Computed values

At the PBEsol level, Ba4O3 in No. 215 (+2.4% biaxial strain in the (111) plane) (remark: without LO-TO splitting) shows a highest phonon wavenumber at q = 0 (without LO–TO splitting) of 326 cm^-1.